{"compound": "Al3Hf5N(11-20) slab", "space_group": "No. 193", "method": "r2SCAN meta-GGA", "surface energy per unit area [J/m2]": 2.14}